Relaxed structures from a DFT study of the aqueous cleavage of the Si-O bond of Si(OH)3-OB(OH)3⁻ (a cluster model of borosilicate glass) by HF with HCl; 3 further explicit waters, its parts already together

They can include metastable forms and fragments. Learned potentials proposed many of the starting structures.

The reactants' complex (1 B, 1 Cl, 1 F, 14 H, 10 O and 1 Si atoms, charge -1, singlet), relaxed in B3LYP-D4 in a continuum of water:
28
pbc="F F F"
O -1.006 -0.847 -0.885
B -0.358 -1.383 0.389
O -1.03 -2.614 0.646
O -0.64 -0.407 1.535
O 1.05 -1.456 0.21
Si 2.478 -0.78 -0.115
O 3.676 -1.9 -0.111
O 2.526 -0.204 -1.647
O 2.844 0.356 1.003
F 0.689 1.602 1.739
Cl -3.505 0.16 2.288
O 0.182 1.153 -2.025
O 0.207 3.162 -0.294
O -3.541 -0.47 -0.725
H -0.58 -0.035 -1.319
H -0.722 -3.018 1.47
H -0.088 0.489 1.612
H 3.944 -2.274 0.741
H 1.744 0.329 -1.925
H 2.079 0.896 1.341
H -2.021 -0.714 -0.843
H -3.659 -0.277 0.242
H -0.185 1.412 -2.884
H 0.181 1.972 -1.446
H 0.967 3.753 -0.403
H 0.406 2.623 0.519
H -4.036 -1.289 -0.883
H -1.603 -0.239 1.77

The products' complex (1 B, 1 Cl, 1 F, 14 H, 10 O and 1 Si atoms, charge -1, singlet), relaxed in B3LYP-D4 in a continuum of water:
28
pbc="F F F"
O -0.278 -0.035 1.893
B 1.22 -0.309 1.441
O 2.05 0.088 2.55
O 1.321 -1.736 1.188
O 1.47 0.394 0.197
Si 0.477 -1.935 -2.301
O 1.66 -0.858 -2.069
O -0.748 -1.425 -3.239
O -0.08 -2.524 -0.887
F 1.109 -3.142 -3.163
Cl -2.294 1.048 -2.193
O -2.095 -0.93 0.25
O -0.165 2.553 -0.482
O -0.718 2.535 2.177
H -0.986 -0.358 1.24
H 2.146 1.05 2.596
H 1.304 -2.258 2.002
H 1.634 -0.354 -1.192
H -1.253 -0.624 -2.946
H 0.466 -2.32 -0.066
H -0.605 2.715 1.212
H -2.243 -0.266 -0.464
H -1.561 -1.628 -0.187
H 0.925 1.194 0.041
H 0.199 3.294 -0.989
H -0.843 2.133 -1.067
H -1.64 2.76 2.379
H -0.473 0.938 2.081

An intermediate (1 B, 1 Cl, 1 F, 14 H, 10 O and 1 Si atoms, charge -1, singlet), relaxed in B3LYP-D4 in a continuum of water:
28
pbc="F F F"
O -0.76 -1.487 -0.426
B 0.025 -1.27 0.883
O -0.241 -2.364 1.759
O -0.531 -0.017 1.579
O 1.378 -1.031 0.545
Si 2.376 0.216 0.111
O 2.271 0.738 -1.496
O 3.412 0.94 1.219
O 1.14 1.467 0.559
F 3.626 -0.901 -0.328
Cl -3.329 1.112 1.169
O -3.334 -1.72 -0.113
O -0.333 0.251 -2.262
O -1.141 2.436 -0.797
H -0.603 -0.796 -1.174
H 0.125 -3.19 1.411
H 0.09 0.765 1.252
H 2.883 0.264 -2.078
H 4.288 0.529 1.246
H 1.511 2.193 1.081
H -1.758 -1.631 -0.326
H -0.312 2.215 -0.315
H -3.505 -0.819 0.256
H -3.805 -1.743 -0.96
H -0.763 1.057 -1.884
H 0.629 0.437 -2.137
H -1.855 2.101 -0.213
H -1.486 0.248 1.439

An intermediate (1 B, 1 Cl, 1 F, 14 H, 10 O and 1 Si atoms, charge -1, singlet), relaxed in B3LYP-D4 in a continuum of water:
28
pbc="F F F"
O -0.955 -2.468 -0.558
B -0.582 -1.903 0.74
O 1.004 -1.707 0.637
O -0.834 -2.735 1.879
O -1.153 -0.604 0.947
Si -1.504 0.726 0.08
O -0.55 1.103 -1.215
O -3.015 1.39 0.232
O -2.461 -0.495 -1.27
F -0.762 1.813 1.157
Cl 3.772 1.286 -0.38
O 1.727 0.506 1.889
O 1.293 3.072 -1.035
O 1.617 -0.642 -1.675
H -1.133 -3.418 -0.522
H 1.271 -1.409 -0.294
H -0.411 -3.601 1.799
H 1.154 3.687 -0.299
H -3.06 2.14 0.844
H -3.397 -0.624 -1.045
H 0.826 -0.057 -1.679
H 2.391 0.824 1.232
H 1.298 -0.938 1.221
H 0.085 1.855 -1.077
H 0.938 1.062 1.738
H 2.119 2.583 -0.803
H 2.347 -0.051 -1.377
H -2.024 -1.394 -1.167

An intermediate (1 B, 1 Cl, 1 F, 14 H, 10 O and 1 Si atoms, charge -1, singlet), relaxed in B3LYP-D4 in a continuum of water:
28
pbc="F F F"
O -0.618 0.9 1.492
B -0.449 -0.568 1.629
O -1.544 -1.33 1.046
O -0.145 -0.886 2.998
O 0.79 -0.914 0.755
Si 0.976 -0.495 -1.021
O -0.434 -1.277 -1.396
O 0.741 1.165 -0.542
O 2.477 -1.192 -0.936
F 1.201 0.016 -2.612
Cl -3.642 1.048 0.719
O -2.374 0.695 -2.159
O -0.53 2.673 -2.161
O 3.017 -0.837 2.201
H -1.557 1.138 1.312
H -2.357 -0.789 0.975
H -0.159 -1.841 3.145
H -0.952 -1.526 -0.589
H 0.154 1.216 0.356
H 2.997 -1.121 -1.75
H 1.636 -0.906 1.289
H 0.338 1.811 -1.238
H -1.75 -0.048 -2.009
H -2.817 0.814 -1.286
H -1.278 2.025 -2.274
H -0.141 2.782 -3.043
H 2.782 -1.005 3.128
H 3.639 -1.546 1.971

An intermediate (1 B, 1 Cl, 1 F, 14 H, 10 O and 1 Si atoms, charge -1, singlet), relaxed in B3LYP-D4 in a continuum of water:
28
pbc="F F F"
O -0.464 0.737 1.593
B 0.961 0.698 0.895
O 1.366 2.038 0.661
O 1.835 -0.046 1.761
O 0.813 -0.089 -0.363
Si 0.284 -1.913 -0.733
O 1.377 -1.816 -1.989
O 0.792 -2.337 0.797
O -1.282 -1.413 -0.961
F -0.14 -3.515 -1.085
Cl -0.593 3.777 -1.272
O -2.126 1.262 -0.353
O 0.823 1.35 -2.593
O -1.111 -1.571 2.675
H -1.186 0.977 0.933
H 0.749 2.559 0.109
H 1.847 0.292 2.667
H 1.392 -2.614 -2.538
H 1.308 -1.646 1.275
H -1.486 -0.468 -0.82
H -2.029 -1.826 2.49
H -1.75 2.105 -0.716
H -3.062 1.437 -0.174
H 0.865 0.47 -1.191
H 0.411 2.197 -2.296
H 1.718 1.591 -2.878
H -0.561 -2.11 2.063
H -0.748 -0.123 2.043
